| crystal | symmetry | system | theory | remark | result |
|---|---|---|---|---|---|
| AgCuSnTe3 | P21/m | neutral Te-on-Ag antisite, 24-atom cell | LDA | doubtful: the cells may differ in a second way, such as a distortion that only some of them made, so their differences needn't come from the stated change | density of states N(E) averaged over approximately EF ± 0.4 eV 0.436 states/eV per atom |
| orthorhombic Fe4Cs2SbP3 | Amm2 | - | HSE06 | - | calculated electronic band gap 0.0 eV |
| orthorhombic PtCr3Zr8 | C222 | - | PBEsol | - | atomic volume 19 Å3/atom |
| tetragonal Rh3MnHf4 | P4/mmm | - | HSE06 | - | density of states N(E) averaged over approximately EF ± 0.4 eV 0.478 states/eV per atom |
| L12 SnNi3 | - | substitutional vanadium on the Ni site, substitution level 1/24 | AM05 | - | density of states N(E) averaged over approximately EF ± 0.4 eV 0.764 states/eV per atom; spin polarization P close to the Fermi level 2.50 %; cell spin magnetic moment 2.191 μB; maximum site-projected spin moment 1.021 μB |
| rhombohedral Ni2LiIO6 | R3 | neutral Ni antisite on the I site, vs. pure elements, 40 atoms/cell | HSE06 | doubtful: it includes the strain energy of another functional's geometry | defect formation energy 2.2 eV |
| Ga4BP5 | R3m | - | r2SCAN+SOC | - | hole effective mass mh* harmonically averaged over directions 0.236 m_e |
| Zr6VGa2 | P-62m | - | PBEsol+DMFT | - | maximum long-time d-shell magnetic moment in the paramagnetic phase 0.150 μB; highest instantaneous on-site magnetic moment of the d electrons 1.898 μB; ratio of the quasiparticle effective mass to the band mass 1.028 |
| triclinic RbBr2Cl | P-1 | substitutional I on the Br site (4-fold site), substitution level 1/12 | r²SCAN | doubtful: it includes the strain energy of another functional's geometry | ΔE_sub -0.2 eV |
| orthorhombic AgFrS | Cmcm | - | r2SCAN+rVV10 | - | calculated electronic band gap 2.0 eV |
| orthorhombic GdTe3 | Cmcm | nanosheet, 2-layer slab | r2SCAN+D3(BJ) | doubtful | density of states N(E) averaged over approximately EF ± 0.2 eV 0.233 states/eV per atom; spin polarization P close to the Fermi level 1.26 % |
| monoclinic Cd5Mg3S6Se2 | Cm | neutral Li at an interstitial site, vs. pure elements, 32 atoms/cell | rev-vdW-DF2 | doubtful: it includes the strain energy of another functional's geometry | defect formation energy 0.2 eV |